DFT results

Calculations on Sn on Si's site in B20 CoSi (space group P213) with GGA-PBEsol (remark: not checked against measurements) yield a formation energy change ΔE_form for a -1.5% hydrostatic change in cell volume of 220 meV, a formation energy change ΔE_form for a +1.5% hydrostatic change in cell volume of -212 meV, a formation energy shift under -2% in-plane biaxial strain on (001) of 375 meV, a formation energy shift under +2% in-plane biaxial strain on (001) of -329 meV, a ΔEf at -1% strain under uniaxial stress along [100] of 65 meV and a ΔEf at +1% strain under uniaxial stress along [100] of -61 meV.
With HSE, we obtain for substitutional B in cubic diamond (carbon) (lowest formation energy configuration for each q) a formation energy change ΔE_form at the VBM for defect charge -1 and a -1.5% hydrostatic change in cell volume of 79 meV, a formation energy change ΔE_form at the VBM for defect charge -1 and a +1.5% hydrostatic change in cell volume of -80 meV, a ΔE_form (-2% biaxial strain, (001) plane, q = -1, EF at VBM) of 40 meV, a ΔE_form (+2% biaxial strain, (001) plane, q = -1, EF at VBM) of -440 meV, a ΔEf (q = -1, EF = E_VBM) at -1% strain under uniaxial stress along [110] of -6 meV and a ΔEf (q = -1, EF = E_VBM) at +1% strain under uniaxial stress along [110] of -109 meV.
With HSE, we obtain for Ge on the La site paired with an O-site vacancy in hexagonal lanthanum sesquioxide (lowest formation energy configuration for each q) (remark: not checked against measurements) a formation energy change ΔE_form at the VBM for defect charge -1 and a -1.5% hydrostatic change in cell volume of 61 meV, a formation energy change ΔE_form at the VBM for defect charge -1 and a +1.5% hydrostatic change in cell volume of -85 meV, a ΔE_form (-2% biaxial strain, (001) plane, q = -1, EF at VBM) of -37 meV, a ΔE_form (+2% biaxial strain, (001) plane, q = -1, EF at VBM) of -276 meV, a formation energy at -1% strain under [100] uniaxial stress relative to the unstrained crystal, charge state -1, energetically most favourable orientation, Fermi level at the valence band maximum of -42 meV and a formation energy at +1% strain under [100] uniaxial stress relative to the unstrained crystal, charge state -1, energetically most favourable orientation, Fermi level at the valence band maximum of -48 meV.
Calculations on Ir on the Zr site in monoclinic zirconium(IV) oxide (space group No. 14) (lowest formation energy configuration for each q) with HSE (remark: the supercell may bias an open shell's anisotropy; not checked against measurements) yield a change in defect formation energy at -1.5% volumetric strain under hydrostatic deformation, charge state 0 of -30 meV, a change in defect formation energy at +1.5% volumetric strain under hydrostatic deformation, charge state 0 of 37 meV, a formation energy at -2% (001) biaxial strain relative to the unstrained crystal, q = 0 of -238 meV, a formation energy at +2% (001) biaxial strain relative to the unstrained crystal, q = 0 of 173 meV, a ΔEf (q = 0) at -1% strain under uniaxial stress along [100] of 0 meV and a ΔEf (q = 0) at +1% strain under uniaxial stress along [100] of 4 meV.
Calculations on an As-on-Ga antisite defect paired with a Ga-site vacancy in cubic gallium monoarsenide (lowest formation energy configuration for each q) with HSE yield a formation energy change ΔE_form at the VBM for defect charge -1 and a -1.5% hydrostatic change in cell volume of -110 meV, a formation energy change ΔE_form at the VBM for defect charge -1 and a +1.5% hydrostatic change in cell volume of 91 meV, a change in defect formation energy at -2% biaxial strain in the (001) plane, most favorable orientation, charge state -1, Fermi level at the VBM of -278 meV, a change in defect formation energy at +2% biaxial strain in the (001) plane, most favorable orientation, charge state -1, Fermi level at the VBM of -44 meV, a formation energy at -1% strain under [110] uniaxial stress relative to the unstrained crystal, charge state -1, energetically most favourable orientation, Fermi level at the valence band maximum of -109 meV and a formation energy at +1% strain under [110] uniaxial stress relative to the unstrained crystal, charge state -1, energetically most favourable orientation, Fermi level at the valence band maximum of -8 meV.
Calculations on Sn on the Hf site in monoclinic hafnium(IV) oxide (lowest formation energy configuration for each q) with HSE (remark: not checked against measurements) yield a formation energy change ΔE_form at the VBM for defect charge -2 and a -1.5% hydrostatic change in cell volume of 306 meV, a formation energy change ΔE_form at the VBM for defect charge -2 and a +1.5% hydrostatic change in cell volume of -286 meV, a ΔE_form (+2% biaxial strain, (001) plane, q = -2, EF at VBM) of -574 meV, a ΔEf (q = -2, EF = E_VBM) at -1% strain under uniaxial stress along [100] of 163 meV and a ΔEf (q = -2, EF = E_VBM) at +1% strain under uniaxial stress along [100] of -168 meV.
With HSE, we obtain for Al on Zn's site next to interstitial O in InGaZnO4 (space group P2/m) (with its cations ordered, in its lowest form at each charge) (remark: not checked against measurements) a formation energy change ΔE_form at the VBM for defect charge +1 and a -1.5% hydrostatic change in cell volume of 158 meV, a formation energy change ΔE_form at the VBM for defect charge +1 and a +1.5% hydrostatic change in cell volume of -154 meV, a ΔE_form (-2% biaxial strain, (001) plane, q = +1, EF at VBM) of -49 meV, a ΔE_form (+2% biaxial strain, (001) plane, q = +1, EF at VBM) of 60 meV, a ΔEf (q = +1, EF = E_VBM) at -1% strain under uniaxial stress along [100] of -28 meV and a ΔEf (q = +1, EF = E_VBM) at +1% strain under uniaxial stress along [100] of 29 meV.
Calculations on substitutional Li in cubic gold (space group No. 225) with GGA-PBEsol (remark: this method missed its lab check) yield a formation energy change ΔE_form for a -1.5% hydrostatic change in cell volume of -64 meV, a formation energy change ΔE_form for a +1.5% hydrostatic change in cell volume of 55 meV, a formation energy shift under -2% in-plane biaxial strain on (111) of -63 meV, a formation energy shift under +2% in-plane biaxial strain on (111) of 40 meV, a ΔEf at -1% strain under uniaxial stress along [100] of -3 meV and a ΔEf at +1% strain under uniaxial stress along [100] of 2 meV.
Calculations on As on the In site in cubic indium monophosphide (space group No. 216) (lowest formation energy configuration for each q) with HSE yield a change in defect formation energy at -1.5% volumetric strain under hydrostatic deformation, charge state 0 of 3 meV, a change in defect formation energy at +1.5% volumetric strain under hydrostatic deformation, charge state 0 of -4 meV, a formation energy at -2% (001) biaxial strain relative to the unstrained crystal, q = 0 of -15 meV, a formation energy at +2% (001) biaxial strain relative to the unstrained crystal, q = 0 of -19 meV, a ΔEf (q = 0) at -1% strain under uniaxial stress along [110] of -8 meV and a ΔEf (q = 0) at +1% strain under uniaxial stress along [110] of -12 meV.
Calculations on As on Si's site next to interstitial N in diamond cubic Si (space group Fd-3m) (in its lowest form at each charge) with HSE (remark: the pair may not be bound) yield a formation energy change ΔE_form at the VBM for defect charge +2 and a -1.5% hydrostatic change in cell volume of 77 meV, a formation energy change ΔE_form at the VBM for defect charge +2 and a +1.5% hydrostatic change in cell volume of -75 meV, a change in defect formation energy at -2% biaxial strain in the (001) plane, most favorable orientation, charge state +2, Fermi level at the VBM of -52 meV, a change in defect formation energy at +2% biaxial strain in the (001) plane, most favorable orientation, charge state +2, Fermi level at the VBM of 11 meV, a formation energy at -1% strain under [110] uniaxial stress relative to the unstrained crystal, charge state +2, energetically most favourable orientation, Fermi level at the valence band maximum of 13 meV and a formation energy at +1% strain under [110] uniaxial stress relative to the unstrained crystal, charge state +2, energetically most favourable orientation, Fermi level at the valence band maximum of -7 meV.
Calculations on a Ga-site vacancy in zinc-blende gallium monophosphide (space group No. 216) (lowest formation energy configuration for each q) with HSE (remark: not checked against measurements) yield a formation energy change ΔE_form at the VBM for defect charge -2 and a -1.5% hydrostatic change in cell volume of -97 meV, a formation energy change ΔE_form at the VBM for defect charge -2 and a +1.5% hydrostatic change in cell volume of 74 meV, a change in defect formation energy at +2% biaxial strain in the (001) plane, most favorable orientation, charge state -2, Fermi level at the VBM of -206 meV, a formation energy at -1% strain under [110] uniaxial stress relative to the unstrained crystal, charge state -2, energetically most favourable orientation, Fermi level at the valence band maximum of -185 meV and a formation energy at +1% strain under [110] uniaxial stress relative to the unstrained crystal, charge state -2, energetically most favourable orientation, Fermi level at the valence band maximum of -60 meV.
Calculations on substitutional Zr in body-centered cubic wolfram with GGA-PBEsol (remark: this method missed its lab check) yield a formation energy change ΔE_form for a -1.5% hydrostatic change in cell volume of 115 meV, a formation energy change ΔE_form for a +1.5% hydrostatic change in cell volume of -118 meV, a formation energy shift under -2% in-plane biaxial strain on (110) of 172 meV, a formation energy shift under +2% in-plane biaxial strain on (110) of -194 meV, a ΔEf at -1% strain under uniaxial stress along [100] of 34 meV and a ΔEf at +1% strain under uniaxial stress along [100] of -35 meV.
Calculations on P on the C site paired with a C-site vacancy in 4H-carborundum (lowest formation energy configuration for each q) with HSE (remark: not checked against measurements) yield a formation energy change ΔE_form at the VBM for defect charge +1 and a -1.5% hydrostatic change in cell volume of 193 meV, a formation energy change ΔE_form at the VBM for defect charge +1 and a +1.5% hydrostatic change in cell volume of -197 meV, a ΔE_form (-2% biaxial strain, (001) plane, q = +1, EF at VBM) of 397 meV, a ΔE_form (+2% biaxial strain, (001) plane, q = +1, EF at VBM) of -379 meV, a formation energy at -1% strain under [100] uniaxial stress relative to the unstrained crystal, charge state +1, energetically most favourable orientation, Fermi level at the valence band maximum of 26 meV and a formation energy at +1% strain under [100] uniaxial stress relative to the unstrained crystal, charge state +1, energetically most favourable orientation, Fermi level at the valence band maximum of -104 meV.
Calculations on Si on Co's site in Co (space group Fm-3m) with RPBE (remark: this method missed its lab check) yield a formation energy change ΔE_form for a -1.5% hydrostatic change in cell volume of -16 meV, a formation energy change ΔE_form for a +1.5% hydrostatic change in cell volume of 16 meV, a formation energy shift under -2% in-plane biaxial strain on (111) of -36 meV, a formation energy shift under +2% in-plane biaxial strain on (111) of 28 meV, a ΔEf at -1% strain under uniaxial stress along [100] of -4 meV and a ΔEf at +1% strain under uniaxial stress along [100] of 2 meV.
With GGA-PBEsol, we obtain for Ir on Cu's site in θ-CuAl2 (space group I4/mcm) (remark: not checked against measurements) a formation energy change ΔE_form for a -1.5% hydrostatic change in cell volume of 43 meV, a formation energy change ΔE_form for a +1.5% hydrostatic change in cell volume of -38 meV, a formation energy shift under -2% in-plane biaxial strain on (001) of 78 meV, a formation energy shift under +2% in-plane biaxial strain on (001) of -61 meV, a ΔEf at -1% strain under uniaxial stress along [100] of 12 meV and a ΔEf at +1% strain under uniaxial stress along [100] of -11 meV.
Calculations on Ge on the Ga site paired with a Ga-site vacancy in alpha-gallium mononitride (lowest formation energy configuration for each q) with HSE (remark: not checked against measurements) yield a formation energy change ΔE_form at the VBM for defect charge -1 and a -1.5% hydrostatic change in cell volume of 19 meV, a formation energy change ΔE_form at the VBM for defect charge -1 and a +1.5% hydrostatic change in cell volume of -35 meV, a ΔE_form (-2% biaxial strain, (001) plane, q = -1, EF at VBM) of 18 meV, a ΔE_form (+2% biaxial strain, (001) plane, q = -1, EF at VBM) of -269 meV, a formation energy at -1% strain under [100] uniaxial stress relative to the unstrained crystal, charge state -1, energetically most favourable orientation, Fermi level at the valence band maximum of -31 meV and a formation energy at +1% strain under [100] uniaxial stress relative to the unstrained crystal, charge state -1, energetically most favourable orientation, Fermi level at the valence band maximum of -58 meV.
Calculations on substitutional vanadium in hcp titanium with GGA-PBEsol (remark: this method missed its lab check) yield a formation energy change ΔE_form for a -1.5% hydrostatic change in cell volume of -42 meV, a formation energy change ΔE_form for a +1.5% hydrostatic change in cell volume of 41 meV, a formation energy shift under -2% in-plane biaxial strain on (001) of -87 meV, a formation energy shift under +2% in-plane biaxial strain on (001) of 63 meV, a ΔEf at -1% strain under uniaxial stress along [100] of -18 meV and a ΔEf at +1% strain under uniaxial stress along [100] of 4 meV.
With HSE, we obtain for an interstitial C atom in β-gallium sesquioxide (lowest formation energy configuration for each q) (remark: not checked against measurements) a formation energy change ΔE_form at the VBM for defect charge +2 and a -1.5% hydrostatic change in cell volume of 202 meV, a formation energy change ΔE_form at the VBM for defect charge +2 and a +1.5% hydrostatic change in cell volume of -204 meV, a ΔE_form (-2% biaxial strain, (001) plane, q = +2, EF at VBM) of -1 meV, a ΔE_form (+2% biaxial strain, (001) plane, q = +2, EF at VBM) of 208 meV, a ΔEf (q = +2, EF = E_VBM) at -1% strain under uniaxial stress along [100] of -72 meV and a ΔEf (q = +2, EF = E_VBM) at +1% strain under uniaxial stress along [100] of 76 meV.
With HSE, we obtain for N on O's site in theta-Al2O3 (space group C2/m) (in its lowest form at each charge) (remark: not checked against measurements) a formation energy change ΔE_form at the VBM for defect charge -1 and a -1.5% hydrostatic change in cell volume of 69 meV, a formation energy change ΔE_form at the VBM for defect charge -1 and a +1.5% hydrostatic change in cell volume of -68 meV, a ΔE_form (-2% biaxial strain, (001) plane, q = -1, EF at VBM) of 169 meV, a ΔE_form (+2% biaxial strain, (001) plane, q = -1, EF at VBM) of -153 meV, a ΔEf (q = -1, EF = E_VBM) at -1% strain under uniaxial stress along [100] of 30 meV and a ΔEf (q = -1, EF = E_VBM) at +1% strain under uniaxial stress along [100] of -29 meV.
With HSE, we obtain for Ti on the In site in bixbyite diindium trioxide (space group No. 206) (lowest formation energy configuration for each q) (remark: not checked against measurements) a formation energy change ΔE_form at the VBM for defect charge +1 and a -1.5% hydrostatic change in cell volume of -126 meV, a formation energy change ΔE_form at the VBM for defect charge +1 and a +1.5% hydrostatic change in cell volume of 121 meV, a change in defect formation energy at -2% biaxial strain in the (001) plane, most favorable orientation, charge state +1, Fermi level at the VBM of -147 meV, a change in defect formation energy at +2% biaxial strain in the (001) plane, most favorable orientation, charge state +1, Fermi level at the VBM of 178 meV, a formation energy at -1% strain under [110] uniaxial stress relative to the unstrained crystal, charge state +1, energetically most favourable orientation, Fermi level at the valence band maximum of -26 meV and a formation energy at +1% strain under [110] uniaxial stress relative to the unstrained crystal, charge state +1, energetically most favourable orientation, Fermi level at the valence band maximum of 24 meV.
Calculations on Ag on Al's site in wurtzite AlN (space group P63mc) (in its lowest form at each charge) with HSE (remark: not checked against measurements) yield a change in defect formation energy at -1.5% volumetric strain under hydrostatic deformation, charge state 0 of 174 meV, a change in defect formation energy at +1.5% volumetric strain under hydrostatic deformation, charge state 0 of -171 meV, a formation energy at +2% (001) biaxial strain relative to the unstrained crystal, q = 0 of -396 meV, a strain-induced shift in formation energy for the lowest-energy defect orientation, uniaxial stress along [100], -1% strain, q = 0 of 29 meV and a strain-induced shift in formation energy for the lowest-energy defect orientation, uniaxial stress along [100], +1% strain, q = 0 of -114 meV.
Calculations on In on the Si site in C54-titanium disilicide with GGA-PBEsol (remark: not checked against measurements) yield a formation energy change ΔE_form for a -1.5% hydrostatic change in cell volume of 151 meV, a formation energy change ΔE_form for a +1.5% hydrostatic change in cell volume of -146 meV, a formation energy shift under -2% in-plane biaxial strain on (001) of 327 meV, a formation energy shift under +2% in-plane biaxial strain on (001) of -301 meV, a ΔEf at -1% strain under uniaxial stress along [100] of 74 meV and a ΔEf at +1% strain under uniaxial stress along [100] of -74 meV.
Calculations on C on O's site next to a vacancy of O in HfZrO4 (space group Pc) (an ordered alloy, in its lowest form at each charge) with HSE (remark: not checked against measurements) yield a formation energy change ΔE_form at the VBM for defect charge -2 and a -1.5% hydrostatic change in cell volume of 122 meV, a formation energy change ΔE_form at the VBM for defect charge -2 and a +1.5% hydrostatic change in cell volume of -115 meV, a ΔE_form (-2% biaxial strain, (001) plane, q = -2, EF at VBM) of 239 meV, a ΔE_form (+2% biaxial strain, (001) plane, q = -2, EF at VBM) of -261 meV, a ΔEf (q = -2, EF = E_VBM) at -1% strain under uniaxial stress along [100] of -14 meV and a ΔEf (q = -2, EF = E_VBM) at +1% strain under uniaxial stress along [100] of 8 meV.
Calculations on vanadium on the Si site in β-trisilicon tetranitride (lowest formation energy configuration for each q) with HSE (remark: not checked against measurements) yield a formation energy change ΔE_form at the VBM for defect charge +1 and a -1.5% hydrostatic change in cell volume of 89 meV, a formation energy change ΔE_form at the VBM for defect charge +1 and a +1.5% hydrostatic change in cell volume of -88 meV, a ΔE_form (-2% biaxial strain, (001) plane, q = +1, EF at VBM) of 131 meV, a ΔE_form (+2% biaxial strain, (001) plane, q = +1, EF at VBM) of -173 meV, a formation energy at -1% strain under [100] uniaxial stress relative to the unstrained crystal, charge state +1, energetically most favourable orientation, Fermi level at the valence band maximum of 12 meV and a formation energy at +1% strain under [100] uniaxial stress relative to the unstrained crystal, charge state +1, energetically most favourable orientation, Fermi level at the valence band maximum of -37 meV.